Computed values

PET-MAD-S 1.6+D3(BJ) (machine-learned potential) gives SrN₃Br (space group P2₁/m) (remark: without LO-TO splitting) a highest zone-center phonon frequency of 2141 cm-1.